DFT results

According to PBE0-D3(BJ)//ωB97X-D3(BJ), the gas-phase ion-pair formation e⁻ + Co(MeCp) → Co⁺ + MeCp⁻ + e⁻ (remark: not checked against measurements) has a thermochemical threshold at 0 K of 8.74 eV. According to PBE0-D3(BJ)//ωB97X-D3(BJ), the gas-phase ion-pair formation e⁻ + Se(vinyl)Cl → Se(vinyl)⁺ (rearranged) + Cl⁻ + e⁻ (remark: not checked against measurements; a ground state's spin is unsure) has a thermochemical threshold at 0 K of 7.54 eV. According to ωB97M-V//ωB97X-D3(BJ), the gas-phase dissociative ionization e⁻ + BMe3(AsH3) → BMe3⁺ + AsH3 + 2 e⁻ (remark: not checked against measurements) has a thermochemical threshold at 0 K of 9.84 eV. At the ωB97M-V//ωB97X-D3(BJ) level, the gas-phase dissociative electron attachment e⁻ + RuMe(CO)2 → Ru(CO)2 + CH3⁻ (remark: not checked against measurements) shows a thermochemical threshold at 0 K of 2.25 eV. According to r2SCAN-D4//ωB97X-D3(BJ), the gas-phase dissociative ionization e⁻ + InMeF(dmp) → InF(dmp)⁺ + CH3 + 2 e⁻ (dmp: 3-dimethylaminopropyl) (remark: not checked against measurements) has a thermochemical threshold at 0 K of 8.50 eV. According to B2GP-PLYP-D3(BJ)//ωB97X-D3(BJ), the gas-phase dissociative ionization e⁻ + GeEt3 → GeEt2⁺ + C2H5 + 2 e⁻ (remark: not checked against measurements) has a thermochemical threshold at 0 K of 9.47 eV. At the B2GP-PLYP-D3(BJ)//ωB97X-D3(BJ) level, the formation of the SeI⁺/H⁻ ion pair in electron collisions with free SeHI molecules (remark: not checked against measurements) shows a thermochemical threshold at 0 K of 11.04 eV. According to B2GP-PLYP-D3(BJ)//ωB97X-D3(BJ), the gas-phase dissociative ionization e⁻ + BMeEt → BMe⁺ + C2H5 + 2 e⁻ (remark: not checked against measurements) has a thermochemical threshold at 0 K of 11.69 eV. According to PBE0-D3(BJ)//ωB97X-D3(BJ), the gas-phase ion-pair formation e⁻ + Zr(NEt2)2 → Zr(NEt2)⁻ + NEt2⁺ (rearranged) + e⁻ (remark: not checked against measurements; a ground state's spin is unsure) has a thermochemical threshold at 0 K of 8.49 eV. According to r2SCAN-D4//ωB97X-D3(BJ), the gas-phase dissociative ionization e⁻ + ZnCl(OiPr) → Zn(OiPr)⁺ + Cl + 2 e⁻ (remark: not checked against measurements) has a thermochemical threshold at 0 K of 12.54 eV. According to r2SCAN-D4//ωB97X-D3(BJ), the gas-phase ion-pair formation e⁻ + SnH2(OMe2) → SnH(OMe2)⁺ + H⁻ + e⁻ (remark: not checked against measurements) has a thermochemical threshold at 0 K of 8.09 eV. At the r2SCAN-D4//ωB97X-D3(BJ) level, the gas-phase dissociative ionization e⁻ + GaMeCl → GaMe⁺ + Cl + 2 e⁻ (remark: not checked against measurements) shows a thermochemical threshold at 0 K of 10.89 eV. According to r2SCAN-D4//ωB97X-D3(BJ), the gas-phase dissociative ionization e⁻ + NiBr2 → NiBr⁺ + Br + 2 e⁻ (remark: not checked against measurements; a ground state's spin is unsure) has a thermochemical threshold at 0 K of 12.26 eV. According to PBE0-D3(BJ)//ωB97X-D3(BJ), the gas-phase dissociative electron attachment e⁻ + TaF3 → TaF2 + F⁻ (remark: not checked against measurements; a ground state's spin is unsure) has a thermochemical threshold at 0 K of 3.10 eV. According to r2SCAN-D4//ωB97X-D3(BJ), the gas-phase ion-pair formation e⁻ + SnH3(SiMe3) → SnH3⁻ + SiMe3⁺ + e⁻ (remark: not checked against measurements) has a thermochemical threshold at 0 K of 7.19 eV. According to r2SCAN-D4//ωB97X-D3(BJ), the gas-phase dissociative electron attachment e⁻ + InH(OiPr) → InH + OiPr⁻ (remark: not checked against measurements) has a thermochemical threshold at 0 K of 0.31 eV. According to B2GP-PLYP-D3(BJ)//ωB97X-D3(BJ), the gas-phase dissociative ionization e⁻ + SiF2(NH2)2 → SiF2(NH2) + NH2⁺ + 2 e⁻ (remark: not checked against measurements) has a thermochemical threshold at 0 K of 16.06 eV. At the PBE0-D3(BJ)//ωB97X-D3(BJ) level, the gas-phase dissociative electron attachment e⁻ + Nb(O)H2 → NbH2⁻ + O (remark: not checked against measurements) shows a thermochemical threshold at 0 K of 6.49 eV. According to ωB97M-V//ωB97X-D3(BJ), the gas-phase dissociative electron attachment e⁻ + Ta(NtBu)(OH)2 → Ta(OH)2 + NtBu⁻ (remark: not checked against measurements; a ground state's spin is unsure) has a thermochemical threshold at 0 K of 5.28 eV. According to ωB97M-V//ωB97X-D3(BJ), the gas-phase dissociative electron attachment e⁻ + AlCl2(OMe) → AlCl2 + OCH3⁻ (remark: not checked against measurements) has a thermochemical threshold at 0 K of 3.38 eV. According to ωB97M-V//ωB97X-D3(BJ), the gas-phase ion-pair formation e⁻ + SbO(OH)2 → Sb(OH)2⁺ + O⁻ + e⁻ (remark: not checked against measurements) has a thermochemical threshold at 0 K of 9.18 eV. At the r2SCAN-D4//ωB97X-D3(BJ) level, the gas-phase dissociative electron attachment e⁻ + SiMe(OMe) → Si(OMe)⁻ + CH3 (remark: not checked against measurements) shows a thermochemical threshold at 0 K of 2.28 eV. At the B2GP-PLYP-D3(BJ)//ωB97X-D3(BJ) level, the gas-phase dissociative electron attachment e⁻ + ZrEtCl2 → ZrCl2 + C2H5⁻ (remark: not checked against measurements) shows a thermochemical threshold at 0 K of 3.32 eV. At the PBE0-D3(BJ)//ωB97X-D3(BJ) level, the gas-phase dissociative electron attachment e⁻ + AlHMeCl → AlHMe⁻ + Cl (remark: not checked against measurements) shows a thermochemical threshold at 0 K of 4.25 eV. At the B2GP-PLYP-D3(BJ)//ωB97X-D3(BJ) level, the SiFCl₂⁺ + Cl + 2e⁻ channel in electron ionization of gaseous SiFCl₃ (remark: not checked against measurements) shows a thermochemical threshold at 0 K of 12.85 eV. At the B2GP-PLYP-D3(BJ)//ωB97X-D3(BJ) level, the gas-phase reaction e + Se(CF₃)Cl → Se(CF₃) + Cl⁺ + 2e (remark: not checked against measurements) shows a thermochemical threshold at 0 K of 15.39 eV. At the r2SCAN-D4//ωB97X-D3(BJ) level, the gas-phase dissociative electron attachment e⁻ + BCl2(O2CH) → BCl2⁻ + O2CH (remark: not checked against measurements) shows a thermochemical threshold at 0 K of 4.01 eV. At the PBE0-D3(BJ)//ωB97X-D3(BJ) level, the gas-phase dissociative ionization e⁻ + MoCl2(CO) → MoCl(CO) + Cl⁺ + 2 e⁻ (remark: not checked against measurements; a ground state's spin is unsure) shows a thermochemical threshold at 0 K of 16.51 eV. At the B2GP-PLYP-D3(BJ)//ωB97X-D3(BJ) level, the gas-phase reaction e + MoOF₄ → MoOF₃ + F⁺ + 2e (remark: not checked against measurements) shows a thermochemical threshold at 0 K of 21.82 eV. At the CCSD(T)//ωB97X-D3(BJ) level, the gas-phase dissociative electron attachment e⁻ + nBuOH → CH3CH2CH2CH2O⁻ + H (parent molecule: 1-butanol) (remark: not checked against measurements) shows a thermochemical threshold at 0 K of 2.67 eV. According to CCSD(T)//ωB97X-D3(BJ), the gas-phase dissociative ionization e⁻ + GaH(NEtMe) → Ga(NEtMe) + H⁺ + 2 e⁻ (remark: not checked against measurements) has a thermochemical threshold at 0 K of 14.89 eV. According to PBE0-D3(BJ)//ωB97X-D3(BJ), the dissociation of an isolated SnCl₃(NH₂) molecule into SnCl₂(NH₂) and Cl⁻ upon capture of a free electron (remark: not checked against measurements) has a thermochemical threshold at 0 K of -0.01 eV.